Computed values

PBE gives Zn$_6$CdO$_7$ in Imm2, No. 44 a conduction-band effective mass of 0.08 mₑ.
PBEsol+SOC gives Al$_3$PAs$_2$ in Imm2, No. 44 ([010] axis strained uniaxially by -1%) (remark: doubtful) a conduction-band effective mass of 0.31 mₑ.